formula	space group	theory	ρ_calc [g/cm^3]	energy relative to competing phases [meV atom⁻¹]	cohesive energy E_c [eV/atom]	density of states at the Fermi level [per eV per atom]
ZrMn2 intermetallic	#194	DFT (r2SCAN)	6.70	-65	4.22	0.49
HfTaFe4 intermetallic	#164	DFT (r2SCAN)	11.52	13	5.65	0.70
Mn2FeSn3	Cmmm	DFT (r2SCAN)	7.47	18	3.50	0.38
lanthanum tin telluride (La2SnTe)	#15	DFT (r2SCAN)	6.13	4	4.78	0.15